Simulation summary

With SevenNet-l3i5+D3(BJ) (machine-learned potential), we obtain for monoclinic H4MgCdO4 (No. 12) a volume per atom of 9.0 Å3/atom.
With optB88-vdW, we obtain for cubic HgPt3 (No. 221) a volume per atom of 17.0 Å3/atom.